Experimentally, unstrained PrRbS2 (α-NaFeO2 type, R-3m) has a = 4.222, c = 22.87 Å (X-ray diffraction). PrRbS2 (R-3m, rhombohedral) (+0.75% biaxial strain in the (0001) plane) was studied in GGA-PBEsol, where its lattice constant a equals 4.180 Å.
Within GGA-PBEsol, Ir4FeSr2Ge3 (P-4m2, tetragonal) is found to have a lattice constant a of 4.198 Å, a unit cell dimension c of 10.32 Å, a mass density of 11.12 g/cm3, a mean distance to the closest neighbouring atom of 2.629 Å, a minimum first-shell distance around Fe of 2.479 Å and a longest Fe–X distance (X = first-shell neighbor) of 2.479 Å.
Within r²SCAN, TaTi3P4 (C2) (at 16 GPa) is found to have a lattice constant a of 4.565 Å, a unit cell dimension b of 11.00 Å, a unit cell dimension c of 4.563 Å, a mass density of 6.501 g/cm3, a mean distance to the closest neighbouring atom of 2.429 Å and a minimum first-shell distance around P of 2.422 Å.
Within HSE, Cu2HgSiS2TeSe (P1) (-3% biaxial strain in the (001) plane) is found to have a lattice constant a of 5.546 Å, a unit cell dimension b of 5.554 Å, a unit cell dimension c of 6.820 Å, a mass density of 5.965 g/cm3, a mean distance to the closest neighbouring atom of 2.300 Å and a minimum first-shell distance around Te of 2.494 Å.